Simulation summary

[PBEsol] (110) BaScAgS2Se surface (Cmcm, orthorhombic), film thickness 7.7 Å: surface energy = 0.47 J/m2
[r²SCAN] MgAg2Cu (Fm-3m), (110) surface, 11.1 Å film: surface energy = 1.05 J/m2
[BLYP] (001) TaAsTe surface (Immm, orthorhombic), film thickness 12.9 Å (remark: doubtful: it includes the strain energy of another functional's geometry): surface energy = 0.56 J/m2
[PBEsol] (0001) Au2Bi3 surface (P6_3/mmc, hexagonal), film thickness 13.3 Å: surface energy = 0.59 J/m2
[PET-OMat-S (machine-learned potential)] Mn4ZnGaC2 (P-6m2), (11-20) surface, 7.1 Å film: surface energy = 1.96 J/m2
[PBEsol] (010) Cs2Li3I5 surface (C2/m, monoclinic), film thickness 9.3 Å: surface energy = 0.13 J/m2
[PBEsol] (100) MgZnO2 surface (Pna2_1, orthorhombic), film thickness 8.5 Å: surface energy = 1.20 J/m2
[r²SCAN] (100) Hg5S2Se2Te surface (I-4m2, tetragonal), film thickness 6.5 Å: surface energy = 0.22 J/m2
[HISS] (010) Zr2Ti3Ge4 surface (P2_1/c, monoclinic), film thickness 10.3 Å (remark: doubtful: it includes the strain energy of another functional's geometry): surface energy = 2.29 J/m2
[HSE06] (100) HfNbSn surface (I4/mmm, tetragonal), film thickness 8.0 Å (remark: doubtful: it includes the strain energy of another functional's geometry): surface energy = 2.14 J/m2
[PBEsol] (010) Mg2ZnO3 surface (Cmmm, orthorhombic), film thickness 12.7 Å: surface energy = 0.89 J/m2
[PBEsol+D3] MgCdHg3S5 (R3m), (11-20) surface, 8.3 Å film (remark: doubtful: it includes the strain energy of another functional's geometry): surface energy = 0.59 J/m2
[HISS] (110) TiRh4Al5 surface (P4/mmm, tetragonal), film thickness 8.3 Å (remark: doubtful: it includes the strain energy of another functional's geometry): surface energy = 2.15 J/m2
[N12] Mg4Cu2Zn (R-3m), (0001) surface, 7.0 Å film: surface energy = 1.01 J/m2
[r²SCAN+D3(BJ)] (010) Mg2La3In4 surface (C2/m, monoclinic), film thickness 7.4 Å (remark: doubtful: it includes the strain energy of another functional's geometry): surface energy = 1.14 J/m2
[HSE12s] TiRu2Ni3Al4 (P4mm), (110) surface, 6.3 Å film (remark: doubtful: it includes the strain energy of another functional's geometry): surface energy = 2.13 J/m2
[MACE-MPA-0 (machine-learned potential)] (100) TiMn2Ga3 surface (Cmmm, orthorhombic), film thickness 7.6 Å: surface energy = 1.45 J/m2
[MACE-MPA-0 (machine-learned potential)] (11-20) KLuO2 surface (R-3m, rhombohedral), film thickness 5.0 Å: surface energy = 1.19 J/m2
[WC] (110) SrLaAuGe surface (F-43m, cubic), film thickness 7.9 Å (remark: doubtful: it includes the strain energy of another functional's geometry): surface energy = 0.86 J/m2
[PET-OMAD-S (machine-learned potential)] HfZr2CN2 (I4/mmm), (110) surface, 4.6 Å film: surface energy = 1.60 J/m2
[PBEsol] rock-salt SnSe (Fm-3m), (110) surface, 6.3 Å film: surface energy = 0.54 J/m2
[HSE06] EuCd2Sb2 (P-3m1), (10-11) surface, 10.7 Å film (remark: doubtful: it includes the strain energy of another functional's geometry): surface energy = 0.34 J/m2
[PET-MAD-S 1.6 (machine-learned potential)] (010) Pb2CdSeTe2 surface (Imm2, orthorhombic), film thickness 12.4 Å: surface energy = 0.14 J/m2
[r²SCAN] (010) Sr2N2F surface (C2/c, monoclinic), film thickness 8.4 Å: surface energy = 0.83 J/m2